| Compound | Space group | Theory | net spin moment [μB/atom] |
|---|---|---|---|
| RbAcTe2 | R-3m | HSE | 0.0 |
| tetragonal Cu6CsP2 | I4/mmm | r²SCAN | 0.0 |